Calculated properties

calcium nickel silicide (CaNi$_{5}$Si$_{3}$) (space group Cmcm) / r²SCAN / partial DOS of Ca 3d states at E$_{F}$ per eV and Ca atom: 0.28 / partial DOS of Ni 3d states at E$_{F}$ per eV and Ni atom: 0.44 / partial DOS of Si 3p states at E$_{F}$ per eV and Si atom: 0.33
tantalum nickel sulfide (Ta$_{2}$NiS$_{4}$) (space group P$\bar{3}$m1) / r2SCAN+rVV10 / partial DOS of Ni 3d states at E$_{F}$ per eV and Ni atom: 0.40 / partial DOS of Ta 5d states at E$_{F}$ per eV and Ta atom: 0.28 / partial DOS of S 3p states at E$_{F}$ per eV and S atom: 0.060